Simulation summary

According to CAM-B3LYP, a Cu-on-Ge substitution in α-cristobalite GeO2 (1 of 8 replaced) has a calculated E_LUMO − E_HOMO of 5.355 eV, a total spin moment per cell of 3 μ_B and a maximum spin magnetic moment on a single atom of 1.143 μ_B.
According to HISS, Y2FeAl4Ge2 (I4/mmm) has an electronic DOS in a window of about ±0.4 eV centered on the Fermi energy of 0.274 states/eV per atom.
At the HSE level, LaZrSbO6 (P312) shows a CBM effective mass of 0.55 m_e.
According to GGA-PBEsol, N substituting for O (3-fold site) in GdNbO4 (C2/c) (1 in 16) (remark: doubtful: the run may have ended in a false, metastable or unconverged electronic or spin state) has a total spin moment per cell of 29 μ_B.
At the r2SCAN+D3(BJ) level, Hf2SnS5Se (Cm) shows an E_form of -1.39 eV/atom.
At the r2SCAN+rVV10 level, PtVMoSe6 (Cm) shows an average interlayer spacing of 5.783 angstrom.
At the HSE level, a neutral Cd vacancy in MgCdZn2O4 (I-42m) (cell size N_atoms = 32) (remark: doubtful: the cell, or its vacuum, may be too small for this result) shows a calculated largest gap near E_F of 1.865 eV and a calculated E_LUMO − E_HOMO of 1.865 eV.
At the GGA-PBEsol level, a (001)-oriented Ta3Al surface (Cmcm) (4.7 Å thin film) shows a WF of 4.82 eV.